Computed values

RPBE on r²SCAN geometries gives Cd incorporated on the N sublattice in MoN (molybdenum nitride) (#62) (element-rich limits at μ_i = μ_i(pure element) or where a vacancy formation energy reaches zero, other compounds neglected) (remark: not checked against measurements; the perfect host can distort, which makes this less sure) a dissolution energy of Cd from bulk Cd (Mo-rich) of 7.54 eV and a dissolution energy of Cd from bulk Cd (N-rich) of 7.98 eV. r²SCAN predicts that F trapped at a vacancy of Ni in intermetallic Ni2Al3 (#164) (Ni vacancy creation plus F insertion beside 2 Al, chemical potentials set by F2 gas and pure nickel) (remark: not checked against measurements) has a heat of solution without zero-point correction of -1.53 eV and an E_sol (with ZPE) of -1.51 eV. HSE06 on r²SCAN geometries gives interstitially incorporated Ni in amorphous LaAlO3 (q = +2, E_F = E_g/2 above the VBM, average of the lowest-energy sites of all cells) (remark: not checked against measurements; a learned potential made the glass) a solution energy relative to a free Ni atom of -3.20 eV. optB86b-vdW on r²SCAN geometries gives Ge on Nb's site in NbN (P-6m2) (remark: not checked against measurements) a solution energy of Ge relative to bulk Ge and bulk Nb of 4.46 eV. RPBE on r²SCAN geometries gives Ru incorporated on the N sublattice in Ta4N5 (tantalum nitride) (#87) (lowest of the nonequivalent sites, elemental-reference or zero-vacancy-energy bounds for the rich limits, equilibrium with other compounds disregarded) (remark: not checked against measurements) a dissolution energy of Ru from bulk Ru (Ta-rich) of 1.89 eV and a dissolution energy of Ru from bulk Ru (N-rich) of 3.30 eV. RPBE on r²SCAN geometries predicts that interstitial Rh in MoSi2 (molybdenum silicide) (#139) (remark: not checked against measurements; may not be converged with the cell's size) has an E_sol(Rh) vs. bulk Rh of 3.52 eV. r²SCAN+rVV10 on rescaled r²SCAN geometries gives O trapped at a vacancy of Ta in TaB2 (tantalum boride) (#191) (O coordinated by 2 B, vacancy formation energy included, O from H2O releasing H2, removed Ta referenced to elemental Ta) (remark: not checked against measurements; the real crystal is probably full of vacancies, unlike this ideal one) a heat of solution without zero-point correction of 3.16 eV and an impurity solution energy after r2SCAN zero-point correction of 2.97 eV. RPBE on r²SCAN geometries gives interstitial Li in VN (vanadium nitride) (#187) (remark: not checked against measurements) an E_sol(Li) vs. bulk Li of 3.34 eV. optB86b-vdW on r²SCAN geometries gives interstitial Sn in RhSi (rhodium silicide) (#62) (remark: not checked against measurements; it pushes an atom of Si off its site) an E_sol(Sn) vs. bulk Sn of 3.30 eV. RPBE on r²SCAN geometries predicts that Nb incorporated on the Si sublattice in NiSi (nickel silicide) (#62) (element-rich limits at μ_i = μ_i(pure element) or where a vacancy formation energy reaches zero, other compounds neglected) (remark: not checked against measurements) has a dissolution energy of Nb from bulk Nb (Ni-rich) of 0.82 eV and a dissolution energy of Nb from bulk Nb (Si-rich) of 1.74 eV. HSE06 on r²SCAN geometries predicts that an extra La atom in amorphous SiO2 of low density (charge +1, Fermi level at mid-gap, mean over cells' lowest sites) (remark: not checked against measurements; the glass is a bond-switching model) has a solution energy relative to a free La atom of -5.35 eV. r²SCAN+rVV10 on r²SCAN geometries gives interstitially incorporated Ge in amorphous AlN (q = +1, E_F = E_g/2 above the VBM, average of the lowest-energy sites of all cells) (remark: not checked against measurements; a learned potential made the glass; charge or spin leaves the guest in some cells) a solution energy with bulk germanium as the reference state of 2.19 eV and a solution energy relative to a free Ge atom of -1.87 eV. RPBE on r²SCAN geometries predicts that Ge incorporated on the P sublattice in MoP (molybdenum phosphide) (#187) (remark: not checked against measurements) has a solution energy of Ge relative to bulk Ge and bulk P of 1.23 eV. DD-PBE0 on r²SCAN geometries predicts that an extra Y atom in fluorosilicate glass (SiOF) with 7% F (charge +2, Fermi level at mid-gap, mean over cells' lowest sites) (remark: not checked against measurements; the glass is a bond-switching model) has a solution energy relative to a free Y atom of -5.07 eV.